| Formula | Space group | Case | Theory | Remark | Result |
|---|---|---|---|---|---|
| InGa5P6 | P-4m2 | neutral In on the P site (site 1 of 3), 24 atoms/cell | HSE06 | doubtful: a missing or small moment may come from starting with too little spin, or none | M_tot per cell 0.000 Bohr magnetons; largest local spin magnetic moment μ_spin 0.000 Bohr magnetons |
| Hg2ZnSTe2 | I-4m2 | Sb at the S position, on 1 of 5 sublattice sites | AM05 | doubtful | M_tot per cell 0.000 Bohr magnetons; largest local spin magnetic moment μ_spin 0.000 Bohr magnetons |
| Sc3In2Ga2N7 | R3m | Si at the N position (site 3 of 7), 4.76% Si doping | r²SCAN+D3(BJ) | - | M_tot per cell 0.920 Bohr magnetons; largest local spin magnetic moment μ_spin 0.203 Bohr magnetons |
| Cs2GeI4 | I4/mmm | neutral I vacancy (next to 2 Ge), 35-atom cell | vdW-DF-cx | doubtful | M_tot per cell 0.463 Bohr magnetons; largest local spin magnetic moment μ_spin 0.085 Bohr magnetons |
| Li3ClI2 | Imm2 | Se at the I position, on 1 of 10 sublattice sites | PBEsol | - | M_tot per cell 1 Bohr magnetons; largest local spin magnetic moment μ_spin 0.461 Bohr magnetons |
| Y3ScO6 | R-3 | vanadium at the Sc position (site 1 of 2), on 1 of 4 sublattice sites | PBEsol | - | M_tot per cell 2 Bohr magnetons; largest local spin magnetic moment μ_spin 1.516 Bohr magnetons |
| Mn2O3 | Ia-3 | neutral O-site vacancy, 40 atoms/cell | optB86b-vdW+U | - | M_tot per cell 66 Bohr magnetons; largest local spin magnetic moment μ_spin 4.355 Bohr magnetons |
| Rh2O3(II)-type Al2O3 | - | Mo at the Al position, 6.25% Mo doping | PBEsol+SOC | - | M_tot per cell 2.995 Bohr magnetons; maximum absolute m_orb over all atomic sites 0.057 Bohr magnetons |